Calculated properties

Bi₅SbTe₉ in No. 8, ultrathin sheet, 1 layer
functional: r2SCAN+D3(BJ)
cleavage energy: 0.3 J/m2

3R-WS2 in R3m, sheet, 1 layer
functional: PBE+D3(BJ)
cleavage energy: 0.5 J/m2

CdCl₂ in No. 166, ultrathin sheet, 3 layers
functional: r2SCAN+D3(BJ)
cleavage energy: 0.2 J/m2

SnSSe in No. 156, ultrathin sheet, 1 layer
functional: MACE-MPA-0+D3(BJ) (machine-learned potential)
cleavage energy: 0.4 J/m2